vdW-DF-cx gives IrGe<sub>4</sub> [No. 152] (under uniaxial strain of +1% in the [11-20] direction) an electronic DOS in a window of about ±0.4 eV centered on the Fermi energy of 0.232 states/eV per atom.
r2SCAN meta-GGA gives ordered Co<sub>2</sub>Si<sub>0.5</sub>Ge<sub>0.5</sub> [No. 26] (lattice parameters set to Ru<sub>4</sub>SiGe values) an electronic DOS in a window of about ±0.4 eV centered on the Fermi energy of 0.642 states/eV per atom, a spin polarization near E<sub>F</sub> of -44.94 % and a maximum site-projected spin moment of 1.670 μB.
rMS-RPBEl predicts that Ga<sub>4</sub>NP<sub>2</sub>As [No. 156] (ordered, space group P3m1, 20% unlike pairs) has an electronic DOS in a window of about ±0.4 eV centered on the Fermi energy of 0.054 states/eV per atom.
optPBE-vdW gives NiSb<sub>4</sub>Te<sub>7</sub> [No. 164] (under 8 GPa) (remark: doubtful: the average over energy may be far from the value at the Fermi level itself, and can even change the other way) an electronic DOS in a window of about ±0.4 eV centered on the Fermi energy of 0.461 states/eV per atom.
DFT-LDA predicts that WPdSi [Pnma] (on the lattice of TiPdSi) has an electronic DOS in a window of about ±0.4 eV centered on the Fermi energy of 0.580 states/eV per atom.
HSE06 hybrid DFT predicts that Pt<sub>6</sub>Te<sub>5</sub>S [No. 155] has an electronic DOS in a window of about ±0.4 eV centered on the Fermi energy of 0.448 states/eV per atom.
r2SCAN meta-GGA predicts that ordered Ag<sub>4</sub>Al<sub>1.5</sub>Ga<sub>1.5</sub> [No. 6] (ordered, space group Pm, 58% unlike pairs) has an electronic DOS in a window of about ±0.4 eV centered on the Fermi energy of 0.273 states/eV per atom and a ΔE relative to the Pm ordered structure (67% unlike pairs) of 0.303 meV atom⁻¹.
vdW-DF-C09 gives CrPt5 [Pm] an electronic DOS in a window of about ±0.4 eV centered on the Fermi energy of 1.264 states/eV per atom and a maximum site-projected spin moment of 2.581 μB.
mBEEF gives Ga<sub>4</sub>SnSb<sub>2</sub>Te [No. 8] an electronic DOS in a window of about ±0.4 eV centered on the Fermi energy of 0.089 states/eV per atom.
r2SCAN+rVV10 gives Ni5AgIn9 [P31m] an electronic DOS in a window of about ±0.4 eV centered on the Fermi energy of 0.287 states/eV per atom.
DFT (PBEsol) predicts that Ta<sub>2</sub>MnPd<sub>9</sub> [No. 139] (+2.4% strain along [100], no Poisson relaxation) (remark: not the ground state) has an electronic DOS in a window of about ±0.4 eV centered on the Fermi energy of 0.542 states/eV per atom, a spin polarization near E<sub>F</sub> of 5.05 %, a maximum site-projected spin moment of 4.222 μB, a strain energy of 9.023 meV atom⁻¹ and a uniaxial normal stress (compression negative) of 7.742 GPa.
r2SCAN meta-GGA gives Hf<sub>3</sub>Co<sub>8</sub>Cu [No. 160] an electronic DOS in a window of about ±0.4 eV centered on the Fermi energy of 0.856 states/eV per atom, a spin polarization near E<sub>F</sub> of -48.02 % and a maximum site-projected spin moment of 1.603 μB.
r2SCAN meta-GGA predicts that PtCo3Si8 [Cmmm] has an electronic DOS in a window of about ±0.4 eV centered on the Fermi energy of 0.256 states/eV per atom.
r2SCAN meta-GGA predicts that ordered Ta<sub>0.5</sub>Nb<sub>0.5</sub>Mo<sub>7</sub> [No. 65] has an electronic DOS in a window of about ±0.4 eV centered on the Fermi energy of 0.530 states/eV per atom.
BEEF-vdW predicts that Co3Au3Sn2 [Pm] has an electronic DOS in a window of about ±0.4 eV centered on the Fermi energy of 0.970 states/eV per atom and a maximum site-projected spin moment of 1.171 μB.
DFT (PBEsol) predicts that In<sub>13</sub>C<sub>2</sub> [No. 166] has an electronic DOS in a window of about ±0.4 eV centered on the Fermi energy of 0.327 states/eV per atom, a Hill shear modulus of 15.97 GPa, an aggregate Young's modulus Y (VRH) of 42.94 GPa, a single-crystal elastic constant C11 of 65.48 GPa, a single-crystal elastic constant C12 of 31.87 GPa and a single-crystal elastic constant C13 of 32.87 GPa.
AM05 gives La<sub>3</sub>Rh<sub>4</sub>Ge<sub>4</sub> [No. 71] an electronic DOS in a window of about ±0.4 eV centered on the Fermi energy of 0.579 states/eV per atom.
HLE17 predicts that Sc7BiO4Te8 [I4mm] has an electronic DOS in a window of about ±0.4 eV centered on the Fermi energy of 0.196 states/eV per atom.
r2SCAN meta-GGA predicts that KBaMo<sub>6</sub>Se<sub>6</sub> [No. 174] (lattice parameters set to KBaMo<sub>6</sub>Te<sub>6</sub> values) has an electronic DOS in a window of about ±0.4 eV centered on the Fermi energy of 0.310 states/eV per atom.
DFT (PBEsol) predicts that Sc<sub>2</sub>In<sub>3</sub>Ga<sub>2</sub>N<sub>7</sub> [No. 107] (under 6 GPa) has an electronic DOS in a window of about ±0.4 eV centered on the Fermi energy of 0.083 states/eV per atom.
r2SCAN+rVV10 gives TaMo<sub>3</sub>SSe<sub>7</sub> [No. 6] an electronic DOS in a window of about ±0.4 eV centered on the Fermi energy of 0.288 states/eV per atom.
vdW-DF-cx gives Sc<sub>8</sub>AsP<sub>3</sub>S<sub>4</sub> [No. 166] an electronic DOS in a window of about ±0.4 eV centered on the Fermi energy of 0.382 states/eV per atom.
PBEsol+SOC gives W<sub>2</sub>RuPt<sub>9</sub> [No. 123] an electronic DOS in a window of about ±0.4 eV centered on the Fermi energy of 1.137 states/eV per atom.
r2SCAN meta-GGA gives Co<sub>3</sub>Pd<sub>8</sub> [No. 12] an electronic DOS in a window of about ±0.4 eV centered on the Fermi energy of 0.893 states/eV per atom, a spin polarization near E<sub>F</sub> of -54.73 % and a maximum site-projected spin moment of 2.217 μB.
DFT-LDA gives Ga2NP [Cm] an electronic DOS in a window of about ±0.4 eV centered on the Fermi energy of 0.029 states/eV per atom.
HSEsol+SOC predicts that MoRuSi [Pnma] has an electronic DOS in a window of about ±0.4 eV centered on the Fermi energy of 0.447 states/eV per atom.
HSE06 hybrid DFT predicts that TiNb<sub>15</sub> [No. 221] ((110) in-plane biaxial strain of +2.4%) has an electronic DOS in a window of about ±0.4 eV centered on the Fermi energy of 1.138 states/eV per atom, a strain energy of 2.743 meV atom⁻¹ and an average in-plane stress (tensile positive) of 0.919 GPa.
r2SCAN meta-GGA predicts that Mo<sub>2</sub>IrNiSi<sub>2</sub> [No. 216] (under 4 GPa) has an electronic DOS in a window of about ±0.4 eV centered on the Fermi energy of 0.895 states/eV per atom.
MS0 gives NbPt4Se8Te2 [P3m1] (at 2 GPa) an electronic DOS in a window of about ±0.4 eV centered on the Fermi energy of 0.324 states/eV per atom.
r2SCAN+rVV10 gives Ta<sub>4</sub>MoSSe<sub>9</sub> [No. 160] ((0001) in-plane biaxial strain of +1.2%) an electronic DOS in a window of about ±0.4 eV centered on the Fermi energy of 0.521 states/eV per atom, a strain energy of 4.320 meV atom⁻¹ and an average in-plane stress (tensile positive) of 2.638 GPa.
rev-vdW-DF2 predicts that TiPt<sub>3</sub>S<sub>4</sub>Se<sub>4</sub> [No. 156] (under 1 GPa) has an electronic DOS in a window of about ±0.4 eV centered on the Fermi energy of 0.332 states/eV per atom.
mBEEF gives Hf<sub>2</sub>Fe<sub>2</sub>Ir<sub>4</sub>CoNi<sub>3</sub>Ga<sub>4</sub> [No. 42] an electronic DOS in a window of about ±0.4 eV centered on the Fermi energy of 0.492 states/eV per atom, a spin polarization near E<sub>F</sub> of 0.72 % and a maximum site-projected spin moment of 2.994 μB.